Simulation summary

- Zr3Fe2Si4 (space group No. 12), (0 1 0) surface, 5.8 Å thin film: hybrid DFT (HSE06) DOS near EF (about ±0.2 eV) 0.292 states/eV per atom, spin polarization ratio near the Fermi energy -6.31 %, maximum site-projected spin moment 3.009 μB